DFT results

Gd$_{2}$Nb$_{2}$O$_{7}$ (Fd$\bar{3}$m) | r2SCANh | volume 12.8 Å3/atom
Sr$_{3}$Nb$_{2}$As$_{4}$ (Pmc2$_{1}$) | r²SCAN | volumetric mass density 5.16 g/cc | signed distance to the hull of all other phases (positive above) 91 meV atom⁻¹ | cohesive energy per atom 4.32 eV atom⁻¹ | density of states at the Fermi level 0.56 per eV per atom
BiRhRuO6 (P21/c), no spin | r2SCAN+rVV10 | volume 11.6 Å3/atom
Hf$_{2}$V (P$\bar{3}$m1) | r2SCAN+D4 | G 45 GPa | elastic modulus (E) 118 GPa
BiCoMn$_{2}$O$_{6}$ (Pc) | r2SCAN+U+rVV10 | calculated band gap E$_{g}$ 1.15 eV
MoMnC (Pmn21), (011) surface | r²SCAN | γ$_{surf}$ 2.36 J/m²
BiCo2GaO5 (P21/c) | r2SCAN+U+rVV10 | maximum on-site magnetic moment 2.49 Bohr magnetons | magnetic polarization J 0.00 T | energy advantage of parallel spin alignment over the best alternative arrangement -28 meV per magnetic atom
Au$_{6}$AlP$_{3}$ (P$\bar{1}$) | r2SCAN+rVV10 | formation energy -0.07 eV atom⁻¹
FeSiAsTe (P1) | r²SCAN | net magnetic moment μ 0.00 μ_B/atom
CuGa(CO$_{3}$)$_{2}$ (C2) | r2SCAN+U+rVV10 | net magnetic moment μ 0.00 μ_B/atom
Li$_{5}$BeMn$_{2}$N$_{3}$S (1 0 0) (Pc) | r²SCAN (remark: may be polar) | γ$_{surf}$ 0.88 J/m²
full-Heusler Fe$_{2}$NbAl (Fm$\bar{3}$m) | HSE06 | calculated band gap E$_{g}$ 1.18 eV
Mg$_{5}$VO$_{6}$ (C2/m) | r2SCAN+U | maximum on-site magnetic moment 2.19 Bohr magnetons | magnetic polarization J 0.00 T | energy advantage of parallel spin alignment over the best alternative arrangement -213 meV per magnetic atom
Cu$_{2}$FeGa$_{3}$O$_{7}$ (R3m) | r2SCAN+U+rVV10 | net magnetic moment μ 0.00 μ_B/atom
MnSiO$_{3}$ clinopyroxene | r2SCAN+U | volumetric mass density 3.78 g/cc | signed distance to the hull of all other phases (positive above) -1 meV atom⁻¹ [expt.: density = 3.819 g/cm³ (primitive clinopyroxene)]
FeSbO$_{4}$ (I4$_{1}$md) | r2SCAN+U | volume 11.1 Å3/atom
Zr$_{2}$Mn$_{3}$Ga (P6$_{3}$/mmc) | r²SCAN | G 70 GPa | elastic modulus (E) 166 GPa
CoSb2Te5 (C2/m) | r2SCAN+rVV10 | volume 29.1 Å3/atom
ZrNbWN5 (P21/c) | r²SCAN | volume 13.2 Å3/atom
ZnGa2GeP4 (I-4), start: r²SCAN | G0W0 from r2SCAN | minimum direct G0W0 band gap (r2SCAN starting point) 1.98 eV | lowest direct bandgap relative to the fundamental bandgap (one-shot GW from r2SCAN) 0.19 eV
Co$_{5}$NiPt$_{2}$ (P4/mmm) | r²SCAN | volume 12.1 Å3/atom
Fe5Si (P63/mmc) | r²SCAN | net magnetic moment μ 2.07 μ_B/atom
MnScN$_{2}$ (I4$_{1}$/amd) | HSE06 | calculated minimum direct energy gap 2.02 eV | volumetric mass density 5.03 g/cc
LaSi (Cmcm), no spin | r²SCAN | formation energy -0.79 eV atom⁻¹ [expt.: LaSi (Pnma): formation enthalpy = -130 kJ/mol (298 K)]
NiAuSn2Bi4 (Pmn21) | r2SCAN+rVV10 | formation energy 0.05 eV atom⁻¹
Fe$_{6}$GaGe (P4/mmm) | r²SCAN | formation energy -0.05 eV atom⁻¹
MgCN$_{2}$ (P6$_{3}$/mmc) | r2SCAN+rVV10 | volume 10.8 Å3/atom
Mg$_{7}$Zn$_{2}$Fe$_{21}$O$_{39}$N (Cm) | r²SCAN | compression modulus 174 GPa
V$_{5}$As$_{2}$Se$_{4}$ (Pnnm) | r2SCAN+rVV10 | net magnetic moment μ 0.00 μ_B/atom
Be4As2S (I-4m2) | diffusion Monte Carlo on cohesion (with LDA's fixed nodes) | diffusion Monte Carlo cohesive energy 3.62 eV atom⁻¹
Ni2HfZrS6 (P312) | r2SCAN+rVV10 | volume 18.6 Å3/atom
Rb$_{2}$SnO$_{3}$ (Cmcm) | HSE06 | calculated band gap E$_{g}$ 3.94 eV